Calculated properties

DFT-PBEsol run on tantalum disilicide (space group I4/mmm, tetragonal) finished: density of electronic states g(E) within roughly 0.2 eV on either side of the Fermi level = 0.274 states/eV per atom, average Fermi velocity = 7.638 10⁵ m/s
PET-OMat-S (machine-learned potential) run on Ga4P3N (space group P-43m, cubic) finished: energy relative to the composition-weighted average of GaN and GaP in their F-43m forms = 139.9 meV per atom
HSE03 run on (001)-oriented LiSbS2 surface (space group C2/c, monoclinic), 10.9 Å thick film (remark: doubtful: the k-points may have missed a band edge, or a crossing of bands) finished: calculated band-gap energy = 0.33 eV
PBE+D3 run on Al3P2As (space group C222, orthorhombic), Al_i^{0}, 24-atom supercell, referenced to the pure elements (remark: doubtful: it includes the strain energy of another functional's geometry) finished: defect formation energy = 3.51 eV